DFT results

Y3Mg3CuZn2 (P-62m) / r2SCAN / interband ε$_{2}$ at 0.5 eV: 70 / interband ε$_{2}$ at 0.75 eV: 38 / interband ε$_{2}$ at 1 eV: 28 / interband ε$_{2}$ at 1.25 eV: 26 / interband ε$_{2}$ at 1.5 eV: 25 / interband ε$_{2}$ at 2 eV: 16
Zn$_{7}$Pt$_{4}$Ba$_{3}$ (C2/m) / r2SCAN / interband ε$_{2}$ at 0.5 eV: 64 / interband ε$_{2}$ at 0.75 eV: 45 / interband ε$_{2}$ at 1 eV: 35 / interband ε$_{2}$ at 1.25 eV: 24 / interband ε$_{2}$ at 1.5 eV: 20 / interband ε$_{2}$ at 2 eV: 16
In$_{3}$AuNi$_{2}$Mg$_{3}$ (P-62m) / r2SCAN / interband ε$_{2}$ at 3 eV: 18 / interband ε$_{2}$ at 5 eV: 4.4
ZrTiGe2Sb2 (P4mm) / r2SCAN / interband ε$_{2}$ at 0.5 eV: 20 / interband ε$_{2}$ at 0.75 eV: 16 / interband ε$_{2}$ at 1 eV: 16 / interband ε$_{2}$ at 1.25 eV: 16 / interband ε$_{2}$ at 1.5 eV: 15 / interband ε$_{2}$ at 2 eV: 23
Zn$_{5}$AuCa$_{2}$ (Cmcm) / r2SCAN / interband ε$_{2}$ at 3 eV: 5.2 / interband ε$_{2}$ at 5 eV: 4.9
In$_{3}$ZnAu$_{4}$Ba$_{2}$ (P-4m2) / r2SCAN / interband ε$_{2}$ at 3 eV: 5.9 / interband ε$_{2}$ at 5 eV: 6.2
In$_{5}$Ni$_{2}$Zr$_{2}$Hf$_{2}$ (P2/m) / r2SCAN / interband ε$_{2}$ at 0.5 eV: 56 / interband ε$_{2}$ at 0.75 eV: 39 / interband ε$_{2}$ at 1 eV: 31 / interband ε$_{2}$ at 1.25 eV: 29 / interband ε$_{2}$ at 1.5 eV: 27 / interband ε$_{2}$ at 2 eV: 21
HfRhZn3 (P21/m) / r2SCAN / interband ε$_{2}$ at 0.5 eV: 33 / interband ε$_{2}$ at 0.75 eV: 30 / interband ε$_{2}$ at 1 eV: 38 / interband ε$_{2}$ at 1.25 eV: 38 / interband ε$_{2}$ at 1.5 eV: 34 / interband ε$_{2}$ at 2 eV: 24
Ga$_{8}$In (I4/mmm) / r2SCAN / interband ε$_{2}$ at 3 eV: 4.6 / interband ε$_{2}$ at 5 eV: 0.96
LaIrAl5 (P4/mmm) / r2SCAN / interband ε$_{2}$ at 3 eV: 16 / interband ε$_{2}$ at 5 eV: 7.7
RhNiP (P4/nmm) / r2SCAN / interband ε$_{2}$ at 3 eV: 17 / interband ε$_{2}$ at 5 eV: 11
La2Pd4Al3Si (P-4m2) / r2SCAN / interband ε$_{2}$ at 0.5 eV: 98 / interband ε$_{2}$ at 0.75 eV: 57 / interband ε$_{2}$ at 1 eV: 32 / interband ε$_{2}$ at 1.25 eV: 25 / interband ε$_{2}$ at 1.5 eV: 17 / interband ε$_{2}$ at 2 eV: 12
RhMnO$_{4}$ (Cmmm) / r2SCAN+U / interband ε$_{2}$ at 0.5 eV: 13 / interband ε$_{2}$ at 0.75 eV: 4.1 / interband ε$_{2}$ at 1 eV: 2.4 / interband ε$_{2}$ at 1.25 eV: 2.8 / interband ε$_{2}$ at 1.5 eV: 4.5 / interband ε$_{2}$ at 2 eV: 9.4
Sn$_{3}$HfLa (P6$_{3}$/mmc) / r2SCAN / interband ε$_{2}$ at 3 eV: 16 / interband ε$_{2}$ at 5 eV: 8.4
BaNiGa (P213) / r2SCAN / interband ε$_{2}$ at 0.5 eV: 32 / interband ε$_{2}$ at 0.75 eV: 17 / interband ε$_{2}$ at 1 eV: 12 / interband ε$_{2}$ at 1.25 eV: 18 / interband ε$_{2}$ at 1.5 eV: 22 / interband ε$_{2}$ at 2 eV: 19
ZnBe$_{4}$Pt$_{5}$ (P4/mmm) / r2SCAN / interband ε$_{2}$ at 0.5 eV: 21 / interband ε$_{2}$ at 0.75 eV: 18 / interband ε$_{2}$ at 1 eV: 23 / interband ε$_{2}$ at 1.25 eV: 22 / interband ε$_{2}$ at 1.5 eV: 21 / interband ε$_{2}$ at 2 eV: 16